Relaxed structures from a DFT study of Ru(EtCp)2 adsorbed on Al-terminated RuAl(100) precovered with 1.9 (EtCp) per nm²

They can include metastable forms and reference structures, such as a clean host or a free molecule. Learned potentials proposed many of the starting structures, and made any amorphous part.

A slab (Al72C35H45Ru55), relaxed in rev-vdW-DF2 with the first 72 atoms held:
207
Lattice="12.6974 0 0 0 12.6974 0 0 0 32.5" pbc="T T F"
Al 0 0 6
Al 4.233 0 6
Al 8.465 0 6
Al 2.116 2.116 6
Al 6.349 2.116 6
Al 10.581 2.116 6
Al 0 4.233 6
Al 4.233 4.233 6
Al 8.465 4.233 6
Al 2.116 6.349 6
Al 6.349 6.349 6
Al 10.581 6.349 6
Al 0 8.465 6
Al 4.233 8.465 6
Al 8.465 8.465 6
Al 2.116 10.581 6
Al 6.349 10.581 6
Al 10.581 10.581 6
Ru 2.116 0 7.496
Ru 6.349 0 7.496
Ru 10.581 0 7.496
Ru 0 2.116 7.496
Ru 4.233 2.116 7.496
Ru 8.465 2.116 7.496
Ru 2.116 4.233 7.496
Ru 6.349 4.233 7.496
Ru 10.581 4.233 7.496
Ru 0 6.349 7.496
Ru 4.233 6.349 7.496
Ru 8.465 6.349 7.496
Ru 2.116 8.465 7.496
Ru 6.349 8.465 7.496
Ru 10.581 8.465 7.496
Ru 0 10.581 7.496
Ru 4.233 10.581 7.496
Ru 8.465 10.581 7.496
Al 0 0 8.993
Al 4.233 0 8.993
Al 8.465 0 8.993
Al 2.116 2.116 8.993
Al 6.349 2.116 8.993
Al 10.581 2.116 8.993
Al 0 4.233 8.993
Al 4.233 4.233 8.993
Al 8.465 4.233 8.993
Al 2.116 6.349 8.993
Al 6.349 6.349 8.993
Al 10.581 6.349 8.993
Al 0 8.465 8.993
Al 4.233 8.465 8.993
Al 8.465 8.465 8.993
Al 2.116 10.581 8.993
Al 6.349 10.581 8.993
Al 10.581 10.581 8.993
Ru 2.116 0 10.489
Ru 6.349 0 10.489
Ru 10.581 0 10.489
Ru 0 2.116 10.489
Ru 4.233 2.116 10.489
Ru 8.465 2.116 10.489
Ru 2.116 4.233 10.489
Ru 6.349 4.233 10.489
Ru 10.581 4.233 10.489
Ru 0 6.349 10.489
Ru 4.233 6.349 10.489
Ru 8.465 6.349 10.489
Ru 2.116 8.465 10.489
Ru 6.349 8.465 10.489
Ru 10.581 8.465 10.489
Ru 0 10.581 10.489
Ru 4.233 10.581 10.489
Ru 8.465 10.581 10.489
Al 4.235 0.002 11.98
Al 8.46 0.02 11.967
Al 2.138 2.113 11.966
Al 6.341 2.117 11.977
Al 10.555 2.12 11.961
Al 4.237 4.211 11.967
Al 8.476 4.227 11.975
Al -0.001 4.261 11.969
Al 2.087 6.347 11.964
Al 6.372 6.347 11.962
Al 10.579 6.349 11.981
Al 8.47 8.437 11.959
Al 0 8.467 11.982
Al 4.226 8.495 11.963
Al 2.118 10.578 11.98
Al 6.328 10.587 11.969
Al 10.613 10.579 11.964
Al -0.001 12.675 11.971
Ru 12.695 2.125 13.399
Ru 4.235 6.361 13.393
Ru 8.478 10.577 13.395
Ru 2.102 0.026 13.506
Ru 2.124 4.215 13.499
Ru 10.607 4.206 13.538
Ru 6.337 4.258 13.502
Ru 2.142 8.444 13.53
Ru 6.347 8.462 13.481
Ru 10.556 8.493 13.532
Ru 6.366 12.681 13.517
Ru 10.572 12.696 13.496
Ru 8.48 2.076 13.555
Ru 4.192 2.152 13.573
Ru 0.017 6.319 13.564
Ru 8.43 6.366 13.556
Ru 4.27 10.554 13.567
Ru 12.67 10.617 13.57
Al 4.228 0.004 14.773
Al 6.338 2.121 14.755
Al 8.455 4.224 14.752
Al 10.572 6.351 14.755
Al 0.003 8.47 14.752
Al 2.121 10.598 14.755
Al 10.629 2.079 14.875
Al 2.175 6.307 14.864
Al 8.426 8.515 14.882
Al 12.69 0.074 14.959
Al 2.054 2.121 15.011
Al 0.045 4.168 14.972
Al 4.244 4.312 14.951
Al 6.289 6.375 14.987
Al 4.273 8.409 14.958
Al 6.427 10.565 14.954
Al 10.524 10.626 14.956
Al 8.468 12.625 14.999
C 1.097 2.114 16.843
C 4.391 5.196 16.844
C 5.376 6.406 16.837
C 7.31 10.616 16.838
C 8.464 11.682 16.844
C 0.08 0.927 16.862
C 0.205 3.381 16.944
C 4.457 7.653 16.949
C 9.757 10.838 16.966
H 10.373 4.679 17.14
C 7.996 9.311 17.113
C 11.465 1.55 17.194
C 3.067 5.783 17.155
C 11.569 2.924 17.332
C 3.125 7.159 17.296
H 11.237 8.452 17.282
C 9.361 9.491 17.316
H 5.416 0.123 17.383
H 8.718 2.745 17.414
H 2.195 5.191 17.441
H 7.465 8.406 17.432
H 1.981 8.984 17.377
H 3.921 10.558 17.366
H 10.581 0.976 17.487
H 4.685 4.394 17.534
H 10.607 11.268 17.517
H 0.36 0.119 17.562
H 0.586 4.197 17.577
H 1.033 7.504 17.612
H 4.834 8.491 17.558
H 6.526 10.825 17.585
H 1.792 2.043 17.698
H 6.081 6.348 17.69
H 8.355 12.378 17.7
H 6.037 2.426 17.797
H 9.851 7.448 17.752
C 2.001 7.985 17.849
C 10.538 3.865 17.876
C 10.295 8.454 17.864
C 3.744 11.431 17.992
C 4.523 12.641 17.983
C 9.202 3.246 18.27
H 8.51 4.017 18.641
H 3.761 2.944 18.706
H 10.992 4.367 18.751
C 5.874 2.524 18.885
C 3.973 0.847 18.959
C 2.698 11.592 18.961
H 9.326 2.492 19.063
H 6.163 3.546 19.165
H 1.922 10.867 19.192
C 4.421 2.245 19.255
C 10.623 8.715 19.343
H 6.553 1.817 19.385
C 2.138 8.134 19.372
H 11.11 9.693 19.471
C 2.846 0.188 19.556
H 3.062 8.672 19.626
H 11.302 7.94 19.73
H 7.502 11.047 19.684
H 1.289 8.696 19.792
H 2.166 7.145 19.855
H 9.709 8.71 19.955
Ru 4.655 11.714 19.954
H 5.793 9.003 20.189
H 2.203 0.614 20.324
H 4.257 2.452 20.326
C 6.692 11.055 20.412
C 5.785 9.977 20.676
H 6.842 0.408 21.331
C 6.339 12.143 21.275
C 4.867 10.387 21.704
H 2.05 10.579 21.727
H 3.662 8.631 21.758
C 5.216 11.735 22.065
C 3.837 9.525 22.375
C 2.509 10.227 22.662
H 4.721 12.338 22.823
H 1.806 9.545 23.163
H 4.265 9.157 23.326
H 2.647 11.101 23.314

A slab (Al72C35H45Ru55), relaxed in rev-vdW-DF2 with the first 72 atoms held:
207
Lattice="12.6974 0 0 0 12.6974 0 0 0 32.5" pbc="T T F"
Al 0 0 6
Al 4.232 0 6
Al 8.465 0 6
Al 2.116 2.116 6
Al 6.349 2.116 6
Al 10.581 2.116 6
Al 0 4.232 6
Al 4.232 4.232 6
Al 8.465 4.232 6
Al 2.116 6.349 6
Al 6.349 6.349 6
Al 10.581 6.349 6
Al 0 8.465 6
Al 4.232 8.465 6
Al 8.465 8.465 6
Al 2.116 10.581 6
Al 6.349 10.581 6
Al 10.581 10.581 6
Ru 2.116 0 7.496
Ru 6.349 0 7.496
Ru 10.581 0 7.496
Ru 0 2.116 7.496
Ru 4.232 2.116 7.496
Ru 8.465 2.116 7.496
Ru 2.116 4.232 7.496
Ru 6.349 4.232 7.496
Ru 10.581 4.232 7.496
Ru 0 6.349 7.496
Ru 4.232 6.349 7.496
Ru 8.465 6.349 7.496
Ru 2.116 8.465 7.496
Ru 6.349 8.465 7.496
Ru 10.581 8.465 7.496
Ru 0 10.581 7.496
Ru 4.232 10.581 7.496
Ru 8.465 10.581 7.496
Al 0 0 8.993
Al 4.232 0 8.993
Al 8.465 0 8.993
Al 2.116 2.116 8.993
Al 6.349 2.116 8.993
Al 10.581 2.116 8.993
Al 0 4.232 8.993
Al 4.232 4.232 8.993
Al 8.465 4.232 8.993
Al 2.116 6.349 8.993
Al 6.349 6.349 8.993
Al 10.581 6.349 8.993
Al 0 8.465 8.993
Al 4.232 8.465 8.993
Al 8.465 8.465 8.993
Al 2.116 10.581 8.993
Al 6.349 10.581 8.993
Al 10.581 10.581 8.993
Ru 2.116 0 10.489
Ru 6.349 0 10.489
Ru 10.581 0 10.489
Ru 0 2.116 10.489
Ru 4.232 2.116 10.489
Ru 8.465 2.116 10.489
Ru 2.116 4.232 10.489
Ru 6.349 4.232 10.489
Ru 10.581 4.232 10.489
Ru 0 6.349 10.489
Ru 4.232 6.349 10.489
Ru 8.465 6.349 10.489
Ru 2.116 8.465 10.489
Ru 6.349 8.465 10.489
Ru 10.581 8.465 10.489
Ru 0 10.581 10.489
Ru 4.232 10.581 10.489
Ru 8.465 10.581 10.489
Al 4.24 0.007 11.971
Al 8.46 0.016 11.964
Al 2.136 2.117 11.956
Al 6.346 2.116 11.979
Al 10.555 2.118 11.954
Al 4.235 4.219 11.964
Al 8.469 4.224 11.974
Al 0.006 4.256 11.958
Al 6.36 6.347 11.964
Al 10.577 6.35 11.971
Al 2.108 6.351 11.959
Al 8.466 8.449 11.953
Al 0 8.462 11.971
Al 4.229 8.471 11.955
Al 2.11 10.583 11.967
Al 6.336 10.583 11.955
Al 10.599 10.58 11.958
Al 0.001 12.678 11.952
Ru 12.69 2.134 13.43
Ru 2.116 0.012 13.521
Ru 10.571 -0.001 13.507
Ru 2.123 4.225 13.519
Ru 6.341 4.248 13.518
Ru 10.605 4.221 13.526
Ru 4.256 6.34 13.491
Ru 6.343 8.448 13.514
Ru 2.12 8.47 13.53
Ru 10.578 8.48 13.528
Ru 8.476 10.591 13.453
Ru 6.364 12.691 13.539
Ru 4.208 2.145 13.592
Ru 8.484 2.076 13.587
Ru 0.002 6.32 13.572
Ru 8.436 6.355 13.568
Ru 4.241 10.572 13.552
Ru 12.672 10.589 13.579
Al 8.472 4.219 14.747
Al 2.154 6.337 14.75
Al 4.233 0.011 14.771
Al 12.684 0.056 14.753
Al 2.032 2.119 14.835
Al 6.348 2.119 14.773
Al 10.644 2.101 14.815
Al 10.564 6.348 14.762
Al 4.241 8.427 14.793
Al 8.449 8.515 14.764
Al 12.696 8.451 14.775
Al 2.109 10.599 14.776
Al 6.399 10.558 14.77
Al 0.031 4.17 14.9
Al 4.226 4.288 14.869
Al 10.52 10.607 14.868
Al 8.483 12.617 14.93
Al 6.309 6.358 14.952
H 10.566 5.083 17.085
H 10.367 8.059 17.131
H 4.404 11.189 17.148
C 1.168 2.45 17.167
C 0.415 3.684 17.205
H 6.205 4.061 17.226
C 6.082 6.306 17.183
C 8.736 12.117 17.152
H 2.257 2.369 17.264
C 5.595 4.958 17.304
C 9.905 11.265 17.293
H 0.529 0.339 17.449
H 8.749 0.49 17.379
C 0.258 1.394 17.366
H 8.925 3.18 17.43
H 0.854 4.668 17.377
H 7.126 6.577 17.369
H 1.716 6.676 17.391
C 7.603 11.282 17.417
H 10.926 11.634 17.395
C 11.656 1.942 17.533
C 11.759 3.356 17.516
C 4.961 7.16 17.524
H 6.573 11.632 17.501
C 4.22 4.998 17.573
H 5.006 8.246 17.65
H 12.29 9.642 17.551
C 8.048 9.971 17.631
C 9.476 9.958 17.609
C 3.833 6.373 17.746
H 10.763 1.373 17.786
H 3.587 4.132 17.768
H 7.418 9.105 17.843
C 10.706 4.349 17.908
H 2.09 10.012 17.901
C 3.709 11.584 17.886
C 10.33 8.777 17.976
C 2.48 6.853 18.181
C 9.352 3.747 18.276
H 2.514 7.947 18.311
C 2.484 10.951 18.289
C 11.761 9.132 18.375
H 4.666 0.816 18.545
C 3.841 0.109 18.63
H 8.633 4.533 18.551
H 12.334 8.227 18.628
H 11.091 4.944 18.758
H 9.832 8.236 18.801
H 9.438 3.054 19.128
H 11.779 9.806 19.247
C 1.876 11.777 19.291
H 1.931 5.098 19.377
C 2.709 0.233 19.509
C 2.002 6.191 19.482
H 1.008 6.565 19.776
H 0.926 11.584 19.788
H 1.663 2.043 19.884
H 6.43 9.737 19.855
H 4.095 2.682 19.994
Ru 3.825 11.107 20.009
H 2.704 6.397 20.303
H 4.237 8.21 20.316
C 2.381 1.387 20.412
C 5.62 9.965 20.544
C 4.459 9.164 20.79
C 3.593 2.208 20.852
H 1.845 1.001 21.296
H 4.331 1.574 21.366
C 5.532 11.131 21.372
H 6.262 11.935 21.417
H 3.29 3.013 21.537
H 1.86 8.676 21.599
C 3.642 9.825 21.773
C 4.319 11.043 22.132
H 1.151 11.061 22.147
C 2.377 9.276 22.367
C 1.427 10.335 22.925
H 3.971 11.776 22.857
H 2.646 8.57 23.174
H 0.507 9.872 23.309
H 1.887 10.892 23.755

A slab (Al72C21H27Ru54), relaxed in rev-vdW-DF2 with the first 72 atoms held:
174
Lattice="12.6974 0 0 0 12.6974 0 0 0 32.5" pbc="T T F"
Al 0 0 6
Al 4.232 0 6
Al 8.465 0 6
Al 2.116 2.116 6
Al 6.349 2.116 6
Al 10.581 2.116 6
Al 0 4.232 6
Al 4.232 4.232 6
Al 8.465 4.232 6
Al 2.116 6.349 6
Al 6.349 6.349 6
Al 10.581 6.349 6
Al 0 8.465 6
Al 4.232 8.465 6
Al 8.465 8.465 6
Al 2.116 10.581 6
Al 6.349 10.581 6
Al 10.581 10.581 6
Ru 2.116 0 7.496
Ru 6.349 0 7.496
Ru 10.581 0 7.496
Ru 0 2.116 7.496
Ru 4.232 2.116 7.496
Ru 8.465 2.116 7.496
Ru 2.116 4.232 7.496
Ru 6.349 4.232 7.496
Ru 10.581 4.232 7.496
Ru 0 6.349 7.496
Ru 4.232 6.349 7.496
Ru 8.465 6.349 7.496
Ru 2.116 8.465 7.496
Ru 6.349 8.465 7.496
Ru 10.581 8.465 7.496
Ru 0 10.581 7.496
Ru 4.232 10.581 7.496
Ru 8.465 10.581 7.496
Al 0 0 8.993
Al 4.232 0 8.993
Al 8.465 0 8.993
Al 2.116 2.116 8.993
Al 6.349 2.116 8.993
Al 10.581 2.116 8.993
Al 0 4.232 8.993
Al 4.232 4.232 8.993
Al 8.465 4.232 8.993
Al 2.116 6.349 8.993
Al 6.349 6.349 8.993
Al 10.581 6.349 8.993
Al 0 8.465 8.993
Al 4.232 8.465 8.993
Al 8.465 8.465 8.993
Al 2.116 10.581 8.993
Al 6.349 10.581 8.993
Al 10.581 10.581 8.993
Ru 2.116 0 10.489
Ru 6.349 0 10.489
Ru 10.581 0 10.489
Ru 0 2.116 10.489
Ru 4.232 2.116 10.489
Ru 8.465 2.116 10.489
Ru 2.116 4.232 10.489
Ru 6.349 4.232 10.489
Ru 10.581 4.232 10.489
Ru 0 6.349 10.489
Ru 4.232 6.349 10.489
Ru 8.465 6.349 10.489
Ru 2.116 8.465 10.489
Ru 6.349 8.465 10.489
Ru 10.581 8.465 10.489
Ru 0 10.581 10.489
Ru 4.232 10.581 10.489
Ru 8.465 10.581 10.489
Al 8.461 0.018 11.961
Al 2.131 2.109 11.957
Al 6.345 2.119 11.977
Al 10.561 2.121 11.956
Al 4.239 4.215 11.953
Al 8.471 4.226 11.975
Al 12.694 4.252 11.959
Al 6.364 6.344 11.956
Al 2.098 6.356 11.954
Al 10.578 6.351 11.974
Al 8.471 8.45 11.951
Al 0.006 8.461 11.975
Al 4.225 8.484 11.959
Al 2.115 10.584 11.978
Al 6.329 10.59 11.956
Al 10.598 10.579 11.957
Al 0.006 12.682 11.956
Al 4.237 12.692 11.978
Ru 2.117 0.014 13.537
Ru 6.367 0 13.534
Ru 0.001 2.135 13.453
Ru 2.109 4.224 13.492
Ru 6.347 4.248 13.531
Ru 10.603 4.228 13.534
Ru 4.244 6.361 13.452
Ru 2.137 8.465 13.539
Ru 6.335 8.462 13.489
Ru 10.582 8.482 13.534
Ru 8.471 10.598 13.453
Ru 10.571 12.694 13.501
Ru 4.203 2.125 13.579
Ru 8.477 2.084 13.579
Ru 0.009 6.319 13.578
Ru 8.435 6.354 13.57
Ru 4.245 10.55 13.59
Ru 12.672 10.587 13.575
Al 8.438 8.514 14.738
Al 12.677 0.049 14.755
Al 6.342 2.123 14.778
Al 10.636 2.102 14.787
Al 8.472 4.221 14.766
Al 4.213 4.286 14.763
Al 2.169 6.327 14.759
Al 10.569 6.354 14.768
Al 0.01 8.45 14.772
Al 2.108 10.59 14.784
Al 6.406 10.565 14.781
Al 4.244 12.687 14.782
Al 2.037 2.137 14.865
Al 0.031 4.177 14.926
Al 6.283 6.374 14.886
Al 4.259 8.391 14.915
Al 10.512 10.604 14.867
Al 8.489 12.634 14.927
H 10.542 4.971 17.139
C 5.795 6.897 17.14
C 8.787 12.222 17.122
C 1.352 2.669 17.182
C 0.455 3.814 17.181
H 6.861 7.117 17.237
C 4.745 7.906 17.188
H 9.851 7.993 17.17
H 8.954 0.588 17.32
H 2.44 2.738 17.262
H 0.788 4.842 17.348
H 2.022 8.733 17.265
C 9.835 11.221 17.279
H 9.03 2.961 17.417
H 4.931 8.971 17.35
H 10.896 11.458 17.378
C 7.557 11.561 17.435
C 0.579 1.535 17.496
C 5.193 5.658 17.471
H 6.582 12.046 17.486
H 0.96 0.517 17.594
C 11.86 3.344 17.575
H 5.717 4.705 17.55
C 3.542 7.251 17.578
H 11.979 9.265 17.581
C 9.233 10.001 17.65
C 11.93 1.937 17.687
C 3.814 5.867 17.685
C 7.824 10.211 17.695
H 11.11 1.277 17.968
C 10.717 4.239 17.954
H 3.087 5.102 17.961
H 1.432 7.216 17.954
C 2.271 7.934 17.987
C 9.913 8.712 18.015
H 7.089 9.454 17.97
C 9.406 3.53 18.285
C 11.378 8.859 18.413
H 8.63 4.257 18.568
H 11.809 7.885 18.688
H 11.034 4.846 18.823
H 9.344 8.244 18.838
H 9.528 2.824 19.12
H 11.492 9.542 19.269
C 2.374 8.539 19.395
H 3.184 9.282 19.44
H 1.436 9.039 19.678
H 2.59 7.761 20.142
